Computed values

Calculations on Hf<sub>5</sub>C<sub>4</sub>O (310) in I4/m with r²SCAN yield a work function Φ of 2.98 eV.
Calculations on CaBe2N2 in P-3m1 with r²SCAN yield a ΔE<sub>f</sub> of -1.18 eV per atom.
With Slack's formula on r2SCAN's elastic constants, we obtain for AlSc<sub>15</sub>Mg<sub>8</sub>O<sub>32</sub> in R-3m a lattice thermal conductivity estimated with the Slack equation at room temperature of 5.0 W m⁻¹ K⁻¹.
Calculations on D022 HfGa3 in I4/mmm with r²SCAN yield a mean formation energy of a set of vacancies of 1.48 eV.
With the study of doping limits (r2SCAN, against HSE06's band edges), we obtain for Ga<sub>2</sub>Si<sub>2</sub>O<sub>7</sub> in P2<sub>1</sub>/c an n-type Fermi-level pinning position below the conduction band edge of 0.50 eV and a p-type Fermi-level pinning energy above the valence-band maximum of 1.33 eV.
With r²SCAN, we obtain for Ba4GeAs4 in P-43n a bulk modulus B<sub>0</sub> of 39 GPa.
Calculations on Be<sub>3</sub>Rh<sub>4</sub>Ti in P4/mmm with r²SCAN yield a mass density of 8.69 g/cm^3, an energy relative to competing phases of -13 meV/atom, a cohesive energy of the solid of 5.50 eV per atom and a Fermi-level density of states of 0.29 per eV per atom.
With r²SCAN, we obtain for IrMn<sub>3</sub>Sc<sub>2</sub> in C2/m a ΔE for the lowest-energy site swap of two unlike atoms of 0.55 eV.
With r²SCAN, we obtain for YAg2 in I4/mmm a volume of 21.2 Å3/atom.
Calculations on Bi<sub>6</sub>PbTe<sub>10</sub> in R-3m with r2SCAN+rVV10 yield a calculated energy gap of 0.68 eV.
Calculations on In on Si's site in 10H-SiC in P3m1 with r2SCAN, against HSE06's band edges yield an acceptor ionization energy ΔE<sub>A</sub> from the valence band edge of 0.72 eV and a depth of the defect's deepest level from the nearer band edge of 0.72 eV.
With r²SCAN, we obtain for olivine-type Al<sub>2</sub>MgS<sub>4</sub> a ΔE<sub>f</sub> of -1.40 eV per atom.